Calculated properties

When CrRuO4 [I41md] is calculated with r²SCAN+U, the minimum ruthenium–oxygen bond distance d$_{min}$ is 1.91 Å and the minimum chromium–oxygen bond distance d$_{min}$ is 1.93 Å.
When BaCuPd2F8 [P-1] is calculated with r²SCAN+U, the minimum copper–fluorine bond distance d$_{min}$ is 1.88 Å, the minimum palladium–fluorine bond distance d$_{min}$ is 1.96 Å and the minimum barium–fluorine bond distance d$_{min}$ is 2.61 Å.
When Mg$_{6}$Pt$_{5}$Zn [P2/m] is calculated with DFT-r2SCAN, the minimum magnesium–platinum bond distance d$_{min}$ is 2.70 Å and the minimum magnesium–zinc bond distance d$_{min}$ is 2.78 Å.
We ran DFT-r2SCAN on Au$_{5}$SnGe [P4/mmm] and found that its minimum gold–germanium bond distance d$_{min}$ is 2.66 Å, its Au–Au nearest-neighbor distance is 2.95 Å and its minimum gold–tin bond distance d$_{min}$ is 2.96 Å.
We ran DFT-r2SCAN on Nb$_{2}$AuGa$_{3}$ [P6$_{3}$/mmc] and found that its Ga–Ga nearest-neighbor distance is 2.47 Å, its minimum gold–gallium bond distance d$_{min}$ is 2.58 Å and its Nb–Nb nearest-neighbor distance is 2.87 Å.
We ran r²SCAN+rVV10 on BaSrCuZn [R3m] and found that its minimum copper–zinc bond distance d$_{min}$ is 2.55 Å, its minimum strontium–zinc bond distance d$_{min}$ is 3.24 Å and its minimum barium–copper bond distance d$_{min}$ is 3.36 Å.
When Ce$_{2}$Pt$_{2}$In [P4/mbm] is calculated with DFT-r2SCAN, the minimum cerium–platinum bond distance d$_{min}$ is 2.90 Å and the minimum platinum–indium bond distance d$_{min}$ is 3.07 Å.
We ran DFT-r2SCAN on CaPtF6 [P-31c] and found that its minimum platinum–fluorine bond distance d$_{min}$ is 1.94 Å and its minimum calcium–fluorine bond distance d$_{min}$ is 2.27 Å.
When KYP$_{4}$O$_{12}$ [C2/c] is calculated with DFT-r2SCAN, the minimum phosphorus–oxygen bond distance d$_{min}$ is 1.48 Å, the minimum yttrium–oxygen bond distance d$_{min}$ is 2.33 Å and the minimum potassium–oxygen bond distance d$_{min}$ is 2.73 Å.
When Zr$_{2}$Al$_{4}$C$_{5}$ [R-3m] is calculated with DFT-r2SCAN, the minimum aluminum–carbon bond distance d$_{min}$ is 1.94 Å and the minimum zirconium–carbon bond distance d$_{min}$ is 2.36 Å.
When C$_{16}$H$_{13}$BrOS [Cc] is calculated with r²SCAN+rVV10, the minimum carbon–hydrogen bond distance d$_{min}$ is 1.08 Å, the minimum carbon–oxygen bond distance d$_{min}$ is 1.23 Å, the C–C nearest-neighbor distance is 1.35 Å, the minimum carbon–sulfur bond distance d$_{min}$ is 1.75 Å and the minimum carbon–bromine bond distance d$_{min}$ is 1.90 Å.
When KNa$_{2}$RhF$_{8}$ [P2/m] is calculated with DFT-r2SCAN, the minimum rhodium–fluorine bond distance d$_{min}$ is 1.89 Å, the minimum sodium–fluorine bond distance d$_{min}$ is 2.26 Å and the minimum potassium–fluorine bond distance d$_{min}$ is 2.63 Å.
We ran r²SCAN+rVV10 on Na$_{4}$Tb$_{3}$YSe$_{8}$ [R-3m] and found that its minimum terbium–selenium bond distance d$_{min}$ is 2.87 Å, its minimum yttrium–selenium bond distance d$_{min}$ is 2.87 Å and its minimum sodium–selenium bond distance d$_{min}$ is 3.00 Å.
When K$_{2}$PuO$_{3}$ [C2/m] is calculated with DFT-r2SCAN, the minimum plutonium–oxygen bond distance d$_{min}$ is 2.27 Å and the minimum potassium–oxygen bond distance d$_{min}$ is 2.60 Å.
When CsTl$_{2}$AgTe$_{2}$ [Pmc2$_{1}$] is calculated with r²SCAN+rVV10, the minimum silver–tellurium bond distance d$_{min}$ is 2.78 Å, the minimum thallium–tellurium bond distance d$_{min}$ is 3.25 Å and the minimum cesium–tellurium bond distance d$_{min}$ is 3.77 Å.
We ran r²SCAN+rVV10 on C$_{12}$H$_{24}$MnN$_{10}$O$_{10}$ [P-1] and found that its minimum oxygen–hydrogen bond distance d$_{min}$ is 0.98 Å, its minimum carbon–hydrogen bond distance d$_{min}$ is 1.08 Å, its minimum carbon–oxygen bond distance d$_{min}$ is 1.23 Å, its N–N nearest-neighbor distance is 1.31 Å, its minimum carbon–nitrogen bond distance d$_{min}$ is 1.33 Å and its minimum manganese–oxygen bond distance d$_{min}$ is 2.14 Å.
When YRhIrGe$_{2}$ [P4/nmm] is calculated with DFT-r2SCAN, the minimum rhodium–germanium bond distance d$_{min}$ is 2.40 Å, the minimum iridium–germanium bond distance d$_{min}$ is 2.48 Å and the minimum yttrium–germanium bond distance d$_{min}$ is 3.19 Å.
We ran r²SCAN+rVV10 on K$_{2}$UPu$_{2}$Se$_{6}$ [C2/m] and found that its minimum uranium–selenium bond distance d$_{min}$ is 2.83 Å, its minimum plutonium–selenium bond distance d$_{min}$ is 2.91 Å and its minimum potassium–selenium bond distance d$_{min}$ is 3.31 Å.
When Ra$_{2}$NbMoO$_{6}$ [Fm-3m] is calculated with r²SCAN+U, the minimum niobium–oxygen bond distance d$_{min}$ is 2.01 Å, the minimum molybdenum–oxygen bond distance d$_{min}$ is 2.15 Å and the minimum radium–oxygen bond distance d$_{min}$ is 2.94 Å.
We ran r²SCAN+rVV10 on Cs$_{2}$WSe$_{4}$ [Pnma] and found that its minimum tungsten–selenium bond distance d$_{min}$ is 2.31 Å and its minimum cesium–selenium bond distance d$_{min}$ is 3.55 Å.
When C$_{6}$H$_{5}$BrN$_{2}$O$_{2}$ [Pna2$_{1}$] is calculated with r²SCAN+rVV10, the minimum hydrogen–nitrogen bond distance d$_{min}$ is 1.01 Å, the minimum carbon–hydrogen bond distance d$_{min}$ is 1.08 Å, the minimum oxygen–nitrogen bond distance d$_{min}$ is 1.23 Å, the minimum carbon–nitrogen bond distance d$_{min}$ is 1.36 Å, the C–C nearest-neighbor distance is 1.37 Å and the minimum carbon–bromine bond distance d$_{min}$ is 1.89 Å.
When AgGe$_{2}$Te$_{4}$ [P-42m] is calculated with r²SCAN+rVV10, the minimum germanium–tellurium bond distance d$_{min}$ is 2.69 Å and the minimum silver–tellurium bond distance d$_{min}$ is 2.72 Å.
We ran DFT-r2SCAN on Hf$_{2}$Pd$_{3}$ [C2/m] and found that its minimum hafnium–palladium bond distance d$_{min}$ is 2.76 Å.
We ran DFT-r2SCAN on Pd$_{7}$GeAs$_{2}$ [I4/mmm] and found that its minimum palladium–arsenic bond distance d$_{min}$ is 2.50 Å, its minimum palladium–germanium bond distance d$_{min}$ is 2.78 Å and its Pd–Pd nearest-neighbor distance is 2.78 Å.